DFT results

Task: estimate the PBEsol+D3(BJ) result for In2Ga4SeS5 (#8) (+5.4% shear strain between [010] and [100]).
Answer: CBM effective mass 0.16 m_e

Task: estimate the SCAN+rVV10 result for Cu3TaS3Te (#160) (-2% uniaxial strain along [1-100]).
Answer: CBM effective mass 1.08 m_e